## monoclinic Hg<sub>2</sub>GeSe<sub>2</sub>S<sub>2</sub> (P2<sub>1</sub>)
DD-r2SCANH with spin-orbit coupling results
excess of the smallest direct bandgap over the fundamental bandgap at the DD-r2SCANH level: 0.00 eV

## orthorhombic potassium peroxide (K<sub>2</sub>O<sub>2</sub>) (Immm)
r2SCAN+rVV10 results
formation energy per atom: -1.23 eV/atom
experimental value: K2O2 (Cmce): formation enthalpy = -494.1 kJ/mol (298.15 K)

## monoclinic lithium boron nitride (Li<sub>3</sub>BN<sub>2</sub>) (C2/m)
LDA results
formation energy per atom: -1.01 eV/atom
experimental value: Li3BN2 (phase not stated): formation enthalpy = -534.5 kJ/mol (298 K, oxide melt solution calorimetry)

## orthorhombic CaBC<sub>5</sub> (Amm2)
r2SCAN results
formation energy per atom: -0.22 eV/atom